clean Ir(111) surface, Cl atom (in ClP; bonded to P) of reacted PCl3 (split into ClP (on Ir) and 2 × Cl (on Ir)), surface coverage 0.98 nm⁻² by r2SCAN+rVV10 (remark: other products may be lower) => interatomic distance between bonded Cl and P atoms 2.03 Å, vertical distance above the highest heavy atom of the adsorbate-free surface 3.6 Å